Simulation summary

[DFT-LDA] Ag3In2 [#164]: electronic density of states near the Fermi level (within about 0.2 eV) = 0.248 states/eV per atom
[DFT-LDA] Mg2ZnO3 [#139]: theoretical minimum direct band gap = 3.439 eV